Computed values

r2SCAN gives Mo5Re in P2_1/m a bulk elastic modulus of 289 GPa.
HSE06 predicts that Bi6SeO12 in R-3 has a computed band gap of 3.03 eV.
r2SCAN+rVV10 gives TaSeS in R3m a mean atomic volume of 20.9 Å³ per atom.
band alignment in G0W0 (on r2SCAN's bands) gives the (210) surface of TlBH4 in F-43m (remark: about 0.3 eV more on a face of like energy) a G0W0 ionization potential of the most stable surface of 7.72 eV and a G0W0 electron affinity of the most stable surface of 1.59 eV.
r2SCAN+rVV10 gives Rb4MgO3 in P21/c a calculated density of 3.95 g/cm3 and an atomization energy per atom of 3.24 eV atom⁻¹.
optB86b-vdW gives InS2 in C2/m a formation energy of -0.31 eV atom⁻¹.
r2SCAN gives Mg4HfSn4GeF30 in P1 a mean atomic volume of 13.8 Å³ per atom.
r2SCAN+rVV10 predicts that COS in R3m has a bulk elastic modulus of 8 GPa.